Formula	Space group	Theory	Density of states within about 0.4 eV of the Fermi energy [states/eV per atom]
GeHf3SiTa	C2	TPSS	0.411